DFT results

Q: What does MS1 give for Pd3Ta [Pmmn]?
A: The density of states N(E) averaged over approximately E_F ± 0.2 eV is 0.515 states/eV per atom.

Task: estimate the DFT-r2SCAN result for InAu6Pd [I4/mmm].
Answer: mass density 16.62 g cm⁻³, average nearest-neighbor distance 2.870 Å, unit-cell edge length a 4.058 Å, lattice constant c 17.03 Å and mean distance between the indium site and the 12 closest atoms 2.906 Å